Computed values

Cu2IrZn (space group P4/mmm, tetragonal) was studied in RPA@r²SCAN, where its heat of formation equals -0.11 eV per atom. Within LDA, ordered Mg0.25Cd0.5Hg0.25O (space group R3m, rhombohedral) (remark: doubtful: it includes the strain energy of another functional's geometry) is found to have a heat of formation of -1.28 eV per atom. TaWMo4 (space group Cmmm) was studied in rev-vdW-DF2, where its heat of formation equals -0.09 eV per atom. Cd2NH (space group R-3m, rhombohedral) was studied in PET-OMAD-S (machine-learned potential), where its heat of formation equals 0.53 eV per atom. LiAlSe2 (lithium aluminum diselenide) (space group I4/mcm, tetragonal) was studied in r²SCAN, where its heat of formation equals -1.12 eV per atom. In2GaSbAs2 (space group Imm2, orthorhombic) was studied in HSE (remark: doubtful: it includes the strain energy of another functional's geometry), where its heat of formation equals -0.33 eV per atom. Hg2Sn2BiAs3 (space group C2, monoclinic) was studied in rSCAN (remark: doubtful: it includes the strain energy of another functional's geometry), where its heat of formation equals 0.01 eV per atom. Within rev-vdW-DF2, Ni6AlAs (space group P4/mmm, tetragonal) is found to have a heat of formation of -0.34 eV per atom. Within r²SCAN+SOC, Hf3Ru3BP2 (space group P-62m, hexagonal) (remark: doubtful: it includes the strain energy of another functional's geometry) is found to have a heat of formation of -1.05 eV per atom. Within r²SCAN, Rb2AgInBr4 (space group P2/m) is found to have a heat of formation of -1.33 eV per atom. Within GGA-PBEsol, CaMg2La (space group Fm-3m, cubic) is found to have a heat of formation of -0.10 eV per atom. Within rMS-RPBEl, MoRuNiAl (space group F-43m) is found to have a heat of formation of -0.23 eV per atom.